Simulation summary

Formula & Space group & System & Method & Result \\
\hline
Al2N3W & P3m1 & - & r2SCAN, for the best-conducting or the mean polarisation & photon energy at which the interband ε_2 reaches 1 for the best-conducting or the mean polarization 0.44 eV \\
Ca3LaO4 & Pm-3m & - & r2SCAN, for the best-conducting or the mean polarisation & photon energy at which the interband ε_2 reaches 1 for the best-conducting or the mean polarization 0.72 eV; lowest plasmon resonance energy (max-conductivity or avg. polarization) 2.04 eV \\
Ga9O16Zn3 & P-4m2 & - & r2SCAN, for the best-conducting or the mean polarisation & photon energy at which the interband ε_2 reaches 1 for the best-conducting or the mean polarization 5.57 eV; lowest plasmon resonance energy (max-conductivity or avg. polarization) 1.43 eV \\
B4N4Zn & P-6m2 & - & r2SCAN+rVV10, for the best-conducting or the mean polarisation & photon energy at which the interband ε_2 reaches 1 for the best-conducting or the mean polarization 2.37 eV; lowest plasmon resonance energy (max-conductivity or avg. polarization) 1.47 eV \\
1T-titanium diselenide & - & wavelength: 700, thickness: 10 & r2SCAN+D4, for the best-conducting or the mean polarisation & photon energy at which the interband ε_2 reaches 1 for the best-conducting or the mean polarization 0.39 eV \\